At the one-shot HSE06 on r2SCAN+rVV10 orbitals and geometries level, a polar o-phase (Pca21) Hf$_{0.5}$Zr$_{0.5}$O$_2$ (111) film with 4 layers of metal ions and vacuum on both sides (polar axis c, Hf and Zr in alternate planes, bare) (remark: not checked against measurements) shows a parent-crystal ΔE vs. bulk monoclinic (P21/c) of 66.1 meV per cation.
According to r2SCAN on r2SCAN+rVV10 geometries, a polar o-phase (Pca21) ZrO$_2$ (001) film with 6 layers of metal ions and vacuum on both sides (polar axis c, 1×2 cell, with 1 × (OH⁻ added on the positive face and H⁺ added on the negative face) per 53 Å² cell) (remark: not checked against measurements) has a parent-crystal ΔE vs. bulk monoclinic (P21/c) of 50.0 meV per cation.
According to HSE06 on r2SCAN+rVV10 geometries, a free-standing (001) film of 4 cation layers cut from tetragonal (P42/nmc) HfO2 (indexed on a 3.6 × 3.6 × 5.2 Å cell, bare) (remark: not checked against measurements) has a parent-crystal ΔE vs. bulk monoclinic (P21/c) of 154.7 meV per cation.